isolated Tc⁰–Re⁰ atom pair, lowest state found, V(r)/(Z_1Z_2e²/4πε_0r) / scalar-relativistic r2SCAN (remark: not checked against measurements) / screening function (0.8 Å apart): 0.0110 / screening function (0.9 Å apart): 0.00728 / screening function (1 Å apart): 0.00478